Calculated properties

subsurface interstitial N under the Al-terminated γ-TiAl(110) surface, indices of the four-atom cell, the most weakly bound atom of an adsorbed layer of 4.4 N atoms/nm² (3 per cell), with the others left on the surface, most stable site 2.15 to 5 Å deep / rev-vdW-DF2 / N height above the topmost atoms of the clean surface: -2.68 Å / distance from the nitrogen atom to its nearest titanium neighbor: 2.04 Å / distance from the nitrogen atom to its nearest aluminum neighbor: 2.05 Å / distance d_N–N to the nearest neighbouring N of the overlayer: 2.83 Å / Bader charge on N: -2.14 e
β-Si3N4(0001) with F and NH coverages of 6.0 and 6.0 nm⁻², etch step (*N)2(*NH)SiF + H2O(g) → (*N)(*NH)SiF(OH) + *NH (H2O breaking the Si-N back bond (to *N)), lateral cell size: 1.50 nm² / transition-state theory on r²SCAN+rVV10 (remark: this method missed its lab check on barriers) / log10 of the forward rate per vacant site (s⁻¹) from the gas at a reactant partial pressure of 1 Torr and 25 °C: -20.0 / log10 of the forward rate per vacant site (s⁻¹) from the gas at a reactant partial pressure of 1 Torr and 250 °C: -10.8 / log10 of the forward rate per vacant site (s⁻¹) from the gas at a reactant partial pressure of 1 Torr and 600 °C: -5.8 / decadic logarithm of the barrier-crossing rate constant in s⁻¹ from the adsorbed state at 25 °C: -17.4 / decadic logarithm of the barrier-crossing rate constant in s⁻¹ from the adsorbed state at 250 °C: -5.5 / decadic logarithm of the barrier-crossing rate constant in s⁻¹ from the adsorbed state at 600 °C: 0.8
clean anatase-TiO2(101) slab, surface Ti atom (bonded to 5 O, and to I of the adsorbate; 0.8 Å below the adsorbate-free surface's top heavy atom) beside reacted SiH2I2 (split into H2ISi (on O and Ti) and I (on Ti)), areal coverage of 0.86 per square nanometer / r²SCAN on r²SCAN+rVV10 geometries (remark: other products may be lower) / ground-state Bader charge of Ti: 2.26 e
Sb-for-Si substitution at the CSL interface of tetragonal WSi2(110) and TiN(111) (N-terminated), one solute per 0.71 nm² of interface, lattice-matched at 4:9 surface cells with a 0.2° twist, mismatch strain of 1.2% and 0.4% taken up by TiN / RPBE (remark: the same calculation in r2SCAN missed its lab check; an idealized interface, with no sites tried inside the TiN; the fracture surfaces are metastable) / change in ideal work of separation per segregant atom, Rice-Wang thermodynamic model, segregant on the TiN fracture surface (negative if embrittling): -0.13 eV
W on the Si site at the (101) twin boundary in MnP-type NiSi, Si substitutional site, 3.2 Å off the boundary plane, 1 solute/1.01 nm² / r²SCAN (remark: not checked against measurements) / energy change on moving the solute from a substitutional site in bulk NiSi to the segregation site: -0.36 eV
product complex of the gas-phase protolysis Ni(CH2CHCH2)Cp + CH3SH → Ni(CH2CHCH2)(CH3S) + CpH, spin-zero state / r²SCAN-D4//ωB97X-D3(BJ) (remark: not checked against measurements) / H − H(separated reactants) at 298 K: -2.3 kJ/mol
bare rutile GeO2(110), ordered monolayer of the sulfonic acid C12H26O3S (R-SO3H → RSO3* + H*, R = dodecyl, H* on a surface anion) / BEEF-vdW on rev-vdW-DF2 geometries (remark: not checked against measurements; sensitive to the slab's thickness; a small difference, which magnifies errors; at one density or more, not every molecule is bonded to the surface) / differential reaction energy per molecule from 3.74 to 4.20 molecules/nm² (negative = favorable): -1.0 eV
otherwise H-covered 3C-SiC(001)-2×1, reaction CH3Cl(g) → CH3* + Cl* (dissociative adsorption) at the two atoms of one dimer (bare Si and bare Si), 1.52 nm² cell / HSE06-D3(BJ)//r²SCAN+rVV10 (remark: not checked against measurements) / E_ads of the unreacted molecule (negative = bound): -0.85 eV / energy change on going from the separated reactants to the product: -4.80 eV
a-InGaZnO (In:Ga:Zn = 1:4:1), Ga atom (bonded to 4 O; 3.99 Å from the defect) at an O vacancy (charge +2; the missing O was bonded to 2 Ga and 1 Zn; nearest metals Ga at 2.1 Å, Ga at 2.4 Å, Ga at 2.8 Å, Ga at 3.0 Å and Zn at 3.2 Å) / LAK on r²SCAN geometries (remark: such values missed their lab check; a learned potential made the glass) / C_Q (e²qQ/h) of ⁷¹Ga: -17.2 MHz
zinc-blende GaAs in F-43m, V_As–C_As, charge +1, spin 1/2, about Cs symmetry, nucleus: As with 4 Ga at 2.44 to 2.47 Å, 2.44 Å from the atom with the most spin / HSE (remark: this charge is never the stable one) / ⁷⁵As nuclear quadrupole coupling constant: 26.9 MHz / η_EFG: 0.14 / Voronoi spin population of the atom: 0.043 electrons / atomic s spin population ρs (PAW sphere): 0.001 electrons / net p-electron spin within the atom's projector augmented-wave sphere: 0.018 electrons / d-orbital spin population in the atom's PAW sphere: 0.001 electrons
NbAs in I41md, substrate-free layer, 2.95 nm thick, parallel to the (001) plane, 20 atomic planes, different top and bottom terminations (top: Nb), ordered array of 8.3 O adatoms per nm² on the upper surface / r²SCAN (remark: not checked against measurements; for the clean film: magnetic here, unlike the bulk, perhaps spuriously) / surface binding energy per adsorbed O atom with respect to ½ O2 (negative if favourable, not ZPE-corrected): -4.06 eV
a-InGaZnO (In:Ga:Zn = 3:2:1), Ga atom (with a share of the trapped electrons; neighbours O at 1.89, 1.93 and 1.93 Å; nearest metal Zn at 2.51 Å; 1.71 Å from the defect) at an O vacancy (charge 0; the missing O was bonded to 1 Ga and 3 Zn; nearest metals Zn at 1.6 Å, Ga at 1.7 Å, Zn at 2.3 Å, Zn at 2.5 Å and In at 3.2 Å) / r²SCAN (remark: not checked against measurements; a learned potential made the glass; with the core hole its sign may differ) / Ga 1s binding energy shift without final-state effects, relative to the Ga average in the defect-free film: -0.12 eV / Ga 1s binding energy shift in the initial-state approximation, relative to the same atom without the defect: -0.07 eV
In3AlAs4 in P-43m, Ca_Al center, alloy with ordered site occupancies / r²SCAN+rVV10 with HSE06 band edges (remark: a further charge may be stable; this method missed its lab check) / highest stable charge state: 0.00 e / lowest thermodynamically stable charge state: -1 e
the gas-phase dissociative ionization e⁻ + HfH(NMe2) → HfH + NMe2⁺ (rearranged) + 2 e⁻ / B2GP-PLYP-D3(BJ)//ωB97X-D3(BJ) (remark: not checked against measurements; the spin-orbit correction may lower a closed shell slightly too much) / thermochemical threshold Eth(0 K): 9.96 eV
amorphous Ga-Zn oxide (Ga:Zn = 1:2), Zn atom (bonded to 4 O at 1.95 to 2.18 Å), defect-free, quenched sample 4 / LAK on r²SCAN geometries (remark: such values missed their lab check; a learned potential made the glass) / C_Q (e²qQ/h) of ⁶⁷Zn: 20.2 MHz
LiIr3 in Imm2, (001)-oriented single crystal, current in the (001) plane at 90° to [100], completely diffuse boundary scattering at the surfaces / r²SCAN + a Boltzmann size-effect model (remark: not checked against measurements; its bulk resistivity comes from a calculation that missed its lab check) / resistivity at 295 K for a film thickness of 5 nm: 32.3 uOhm cm / resistivity at 295 K for a film thickness of 10 nm: 27.6 uOhm cm / resistivity at 295 K for a film thickness of 20 nm: 25.1 uOhm cm
GaP in P63mc, decohesion between adjacent (10-10) planes, wurtzite, cleaved across the 2.22 Å interlayer spacing, mixed Ga/P termination on both faces / PBEsol on rescaled r²SCAN geometries (remark: not checked against measurements) / Griffith work of fracture after relaxation in a 1×1 in-plane cell (both fracture surfaces together): 1.516 J/m² / unrelaxed work of separation (both surfaces combined): 2.43 J/m² / rigid-block cohesive strength estimated at the separation of maximum traction in r2SCAN: 18.1 GPa
one Nb atom on free-standing monolayer 1H-MoTe2 with O in place of one Te of the upper face, where it lands from below / r²SCAN+rVV10 (remark: this method missed its lab check) / height relative to the layer mid-plane (negative below): -3.74 Å
alpha-quartz SiO2 in P3221, H_i–Zr_Si, total spin moment of 1 μB in the 0 charge state and 0 μB in the -1 charge state, with a metastable structure in the -1 charge state / DD-r²SCAN (remark: one charge is never the lowest (negative U); one vibration describes it poorly; such barriers missed their lab check, and real ones can be far lower) / classical electron-capture energy barrier from the crossing of the configuration-coordinate curves, initial charge 0: 0.01 eV / Marcus barrier for conduction-band electron capture by the 0 charge state: 0.00 eV / nonradiative hole capture barrier in the Marcus approximation, charge state -1 before capture: 1.44 eV
monoclinic HfO2, H_i–La_Hf, energetically preferred configuration in each charge state / r²SCAN (remark: the supercell may bias an open shell's anisotropy; not checked against measurements) / strain derivative of the defect formation energy, dE_f/dε, for biaxial tension in the (001) plane, q = +1, EF at the VBM: -252 meV/% / strain derivative of the defect formation energy under uniaxial tension along [100], charge state +1, Fermi level at the VBM: -20 meV/%
ZrO2:(Ba,Nb) in the polar Pca2₁ phase, on 6.25% and 12.5% of cation sites respectively, stress-free, Zr26Nb4Ba2O64 SQS supercell, one configuration / GGA-PBEsol (remark: not checked against measurements) / Hill bulk modulus, BH: 168 GPa / shear modulus (Voigt–Reuss–Hill average): 87 GPa
beta-Ga2O3, Pb_Ga center, charge 0, spin 1/2, on the Ga site with 6 O at a mean 2.00 Å, about Cs symmetry, nucleus: O with 2 Ga at 1.83 to 1.93 Å and 1 Pb at 2.20 Å, 2.2 Å from the atom with the most spin, mean of 2 alike / HSE (remark: this charge is never the stable one) / net p-electron spin within the atom's projector augmented-wave sphere: 0.121 electrons
an extra Sn atom in silicon-rich hydrogenated amorphous silicon nitride (SiN:H) with 13% H, charge +2, Fermi level at mid-gap, mean over cells' lowest sites / PBEsol on r²SCAN geometries (remark: not checked against measurements; the glass is a bond-switching model) / solution energy with respect to elemental bulk Sn: 2.74 eV / solution energy relative to a free Sn atom: -0.82 eV
the reaction AlH3* → AlH2* + H* on Pt(111) / rev-vdW-DF2 (remark: this method missed its lab check) / barrier height from the adsorbed reactant to the transition state: 0.02 eV / apparent activation energy relative to the gas-phase reactant: -3.52 eV